{"compound": "bcc tungsten", "system": "lead on a lattice site (Pb_W), 1 of 54 replaced", "method": "DFT (r2SCAN)", "a-axis lattice constant [Å]": 3.177, "⟨dNN⟩ (dopant site, 8-fold coordination) [Å]": 2.833, "relative change in volume per atom [%]": 0.682}
{"compound": "chrome carbide", "space_group": "Cmcm", "system": "cobalt incorporated on the chromium sublattice (Co_Cr) (site 1 of 2), 1 of 18 replaced", "method": "DFT (r2SCAN)", "density of states within about 0.4 eV of the Fermi energy [states/eV per atom]": 0.741}
{"compound": "Al6AsSb5", "space_group": "C2", "method": "hybrid DFT (HSE06)", "remark": "doubtful", "electron band mass [m₀]": 0.26}
{"compound": "Rb2CuAuCl6", "space_group": "I4/mmm", "method": "DFT (r2SCAN)", "energy at which optical absorption first reaches 10 per micrometre [eV]": 0.442, "n at 589 nm": 1.065, "n at 193 nm": 1.687, "optical constant k at λ = 193 nm": 0.195}